At the r2SCAN+rVV10 level, Na2SnCl6 in P-31m shows a density of 2.65 g/cm³ and a cohesive energy of 3.16 eV/atom.